Compound, Case, Method, Remark, Reaction energy with each species adsorbed separately [eV]
elementary step Ta(cyclo[CCHCHCHCH])(CO)4* → Ta(CO)4* + cyclo[CCHCHCHCH]* over TaSi2(10-12) with Si termination, -, r²SCAN+rVV10//rev-vdW-DF2, this method puts whole depositions too far uphill; the surface itself rearranges, -0.30
reaction AlH2(acac)* → AlH(acac)* + H* on Ru(0001), acac: acetylacetonate, RPBE//rev-vdW-DF2, this method puts whole depositions too far uphill, -0.01